According to vdW-DF-cx, Hf4Ti4NiPd3 (Pm) (remark: doubtful: it includes the strain energy of another functional's geometry) has a ΔEf of -0.36 eV per atom.

At the r2SCAN level, a Ni_Sn center in stannite Cu2HgSnTe4 (1 in every 4 substituted) shows a lattice constant a of 6.193 angstrom, a unit-cell edge length c of 12.25 angstrom and an avg. dopant–NN distance (4 neighbors) of 2.501 angstrom.

At the LDA level, Hf2Se3 (hafnium selenide) (#15) shows a calculated band gap Eg of 0.00 eV.

At the rev-vdW-DF2 level, a Nb_Ti center in CdI2-type TiTe2 (1 in every 9 substituted) shows a density of states within about 0.4 eV of the Fermi energy of 0.573 states/eV per atom.

At the r2SCAN level, the (11-20) Bi2AsS surface (#166) (8.0 Å thick layer) shows a density of states within about 0.2 eV of the Fermi energy of 0.378 states/eV per atom.

According to N12, Ti substituting for In in InGaAlN3 (P63mc) (1 in 8) (remark: doubtful: it includes the strain energy of another functional's geometry) has a substitutional energy of -2.61 eV.

According to LDA, the (010) surface plane of MgCdHgS3 (magnesium cadmium mercury sulfide) (#44) (10.3 Å thick layer) has an E_vac − E_VBM of 6.01 eV.

According to HSE06+D3, BiTe2Cl4 (P-1) has a volume per atom of 34.2 Å3/atom.